Compound; System; Functional; Remark; Result
germanium; H–Al defect pair (H_i–Al_Ge), experimental lattice constants, q = 0; DFT-r2SCAN; -; "net Bader charge of one germanium atom located 2.4 Å from the centre of the defect 0.23 e; net Bader charge of one germanium atom located 2.6 Å from the centre of the defect -0.50 e; Ge Bader charge averaged over 2 atoms located 2.8 Å from the center of the defect -0.54 e; Ge Bader charge averaged over 2 atoms located 3.7 Å from the center of the defect 0.00 e; net Bader charge of one germanium atom located 3.8 Å from the centre of the defect 0.00 e; Ge Bader charge averaged over 2 atoms located 3.9 Å from the center of the defect 0.01 e"
monoclinic zirconium dioxide; Rh substituting for Zr (Rh_Zr), net magnetization 1 μB (q = -4), 0 μB (q = -5), metastable geometry for q = -5; DFT-r2SCAN; "one charge is never the lowest (negative U); it has rearranged away from the named sites; one charge would lose its carrier to a band; the host also self-traps holes; such energies were too low in their lab check"; photon energy of vertical emission on hole capture at charge -5, if radiative 2.84 eV
gas-phase dissociative ionization e⁻ + Ir(acac)(CO) → Ir(CO) + acac⁺ (rearranged) + 2 e⁻; acac: acetylacetonato; PBE0-D3(BJ)//ωB97X-D3(BJ); not checked against measurements; thermochemical threshold at 0 K 11.95 eV
an extra K atom in hydrogenated amorphous silicon nitride (SiN:H) with 20% H; charge +1, Fermi level at mid-gap, mean over cells' lowest sites; r2SCAN+rVV10 on r2SCAN geometries; "not checked against measurements; the glass is a bond-switching model; the guest binds to a flaw of the glass in some cells"; "solution energy with respect to elemental bulk K -1.44 eV; solution energy relative to a free K atom -2.36 eV"
gaseous imidazole; N atom (bonded to 2 C), molecule in vacuo; r2SCAN+rVV10; -; "smallest bond length d(N–C) 1.31 angstrom; longest N–C bond length 1.37 angstrom"
gaseous AlMe(Me-amd); name: (N,N'-dimethylacetamidinato)(methyl)aluminium; binary-encounter-Bethe (BEB) theory on Hartree-Fock orbitals with an ωB97M-V threshold; not checked against measurements; "50 eV total electron ionisation (EI) cross-section 19.2 Å²; 70 eV total electron ionisation (EI) cross-section 20.2 Å²; 100 eV total electron ionisation (EI) cross-section 19.4 Å²; 200 eV total electron ionisation (EI) cross-section 15.3 Å²; 500 eV total electron ionisation (EI) cross-section 8.87 Å²; 1000 eV total electron ionisation (EI) cross-section 5.36 Å²"
HfCl4/chlorinated m-HfO2(-111) with 2.3 terminal + 6.9 bridging Cl nm⁻²; associative (non-dissociative) adsorption at 0.76 nm⁻²; HSE06-D3//r2SCAN+rVV10; not checked against measurements; adsorption energy, defined as E(adsorbate/surface) − E(surface) − E(free adsorbate) -0.78 eV
amorphous In-Ga-Zn oxide (In:Ga:Zn = 1:4:1); "O atom (bonded to 1 In and 2 Ga; 2.03 Å from the defect) at an O vacancy (charge +2; the missing O was bonded to 1 In and 2 Ga; nearest metals Ga at 1.7 Å, Ga at 2.1 Å, In at 2.8 Å, Zn at 3.0 Å and Ga at 3.4 Å)"; HSE06 on r2SCAN geometries; "such values missed their lab check; a learned potential made the glass"; ¹⁷O quadrupole coupling constant (C_Q) 4.98 MHz
surface pair a-Si3N4 (NH2 at 4.3 nm⁻², NH at 4.3 nm⁻²) versus a-SiO2 (OH at 4.1 nm⁻²); initial uptake of trichloro(cyclopentadienyl)hafnium with no inhibitor, precursor supplied at 10 Pa; transition-state theory on r2SCAN+rVV10 (no better than guessing on published processes); "this method missed its lab check on sticking probabilities; first steps on ideal surfaces, not a film's selectivity; one patch of a glass that a learned potential made; the slab has a lower form; this approach missed its lab check on selectivity; uptake on SiO2 may be too low"; "orders of magnitude by which the uptake rate on Si3N4 exceeds that on SiO2 at 150 °C 0.4; orders of magnitude by which the uptake rate on Si3N4 exceeds that on SiO2 at 250 °C 0.5; orders of magnitude by which the uptake rate on Si3N4 exceeds that on SiO2 at 350 °C 0.3"
amorphous InGaZnO4 surface bearing 6.9 OH groups per nm²; inhibitor layer of butanethiol (bound by BuSH + OH* → C4H9S* + H2O), 1.16 nm² supercell; HSE06-D3(BJ)//r2SCAN+rVV10; "r2SCAN+rVV10 missed its lab check on layers' densities and losses; one patch of a glass that a learned potential made; the slab has a lower form"; "differential reaction energy per molecule between coverages of 0 and 0.9 nm⁻² -0.96 eV; differential reaction energy per molecule between coverages of 0.9 and 1.7 nm⁻² -0.78 eV; differential reaction energy per molecule between coverages of 1.7 and 2.6 nm⁻² -0.71 eV; differential reaction energy per molecule between coverages of 2.6 and 3.4 nm⁻² -0.79 eV; differential reaction energy per molecule between coverages of 3.4 and 4.3 nm⁻² -0.40 eV; differential reaction energy per molecule between coverages of 4.3 and 5.2 nm⁻² -0.32 eV"
second transition state for H3PO4-assisted hydrolysis of the Si–O bond in the SiO2 cluster model Si(OH)3-OSiH3 in aqueous solution; "3 further explicit waters, etchant at 1 mol/L, associative path; at this point: H transfer"; B3LYP-D4/C-PCM; -; "r(Si–O_leaving) 1.744 angstrom; modulus of the imaginary frequency ωi 531 cm^-1"
diffusion of the interstitial O in bulk L12 Al3Sc; -; RPBE; not checked against measurements; activation barrier for migration 0.52 eV
α-quartz SiO2(0001) with 9.7 geminal silanols per nm²; reaction O-H* + HfCl4 → O-HfCl3* + HCl (first ligand exchange), 1.44 nm² surface cell; transition-state theory on rev-vdW-DF2//r2SCAN+rVV10; "r2SCAN+rVV10 missed its lab check on barriers; a higher saddle may lie on the way; the products lie above the transition state"; "log k (base 10, s⁻¹) referenced to the adsorbed state, T = 300 °C 8.1; log k (base 10, s⁻¹) referenced to the adsorbed state, T = 400 °C 8.8"
B-substituted wurtzite Al0.67Sc0.33N (4.17% cation-site substitution); no applied stress, one SQS realization with cell contents Al30Sc16B2N48; DFT-HSE06; not checked against measurements; "a-axis lattice parameter 3.266 angstrom; c-axis lattice constant 4.915 angstrom"
otherwise H-covered Si(110); band of the Si-H stretch of SiH bonded to three Si (3 modes per cell) at the reacting site after the step SiHCl3(g) → SiHCl2* + Cl* (at two bonded surface atoms (bare Si and bare Si)), 1.3 nm² cell; r2SCAN+rVV10; the product may have lower forms; "harmonic wavenumber of the lowest mode in the band 2177 cm^-1; harmonic wavenumber of the highest mode in the band 2181 cm^-1"
β-Si3N4(0001) slab terminated by 6.0 NH2 and 6.0 NH per square nanometer of surface; "surface N atom (bonded to 2 H and 2 Si; donating 2 H bonds to N; 1.4 Å below the adsorbate-free surface's top heavy atom) beside the adsorbed product of the step N-WF5* + NH3 → N-WF4(NH2)* + HF (earlier: WF6 binds at N-H and loses F as HF), areal coverage of 0.67 per square nanometer"; r2SCAN on r2SCAN+rVV10 geometries; the product may have lower forms; "net Bader charge of the nitrogen atom in the ground state -1.82 e; q_Bader(N) with the core hole (hole charge included) -1.55 e"